Calculated properties

According to GW (G0W0@HSE06), AuCuBrI (P3m1) has a computed E$_{gap}$ of 1.38 eV.
At the HSE06 level, Hg2Ge2SeS (P21/m) shows a computed E$_{gap}$ of 0.00 eV.
According to LDA, HgSnS (Cmcm) has a computed E$_{gap}$ of 0.00 eV.
According to mBJ, silica (Ama2) (under an applied pressure of 8 GPa) has a computed E$_{gap}$ of 9.20 eV. In the lab, SiO2 (phase not stated) at ambient pressure shows a band gap of 9.0 eV (300 K).
According to r2SCAN, ordered HgS0.25Se0.25Te0.5 (Ama2) has a computed E$_{gap}$ of 0.00 eV.
At the HSE12s level, Bi$_2$OTe$_2$ (P4/nmm) (under an applied pressure of 2 GPa) shows a computed E$_{gap}$ of 0.90 eV.
According to r2SCAN, HfTi2C2 (P3m1) (at 2.5 GPa) has a computed E$_{gap}$ of 0.00 eV.
At the r2SCAN level, CaAu$_5$Pb$_2$ (Immm) shows a computed E$_{gap}$ of 0.00 eV.
According to PBEsol+DMFT, AgPt$_2$CoAl$_4$ (Cmmm) has a computed E$_{gap}$ of 0.00 eV.
According to TPSS, La8Cu2Ag (C2/m) has a computed E$_{gap}$ of 0.00 eV.
According to PBEsol, Zr2Ir3CuSi4 (P-4m2) has a computed E$_{gap}$ of 0.00 eV.
At the QSGW level, HfSSe (P6$_3$mc) shows a computed E$_{gap}$ of 1.79 eV.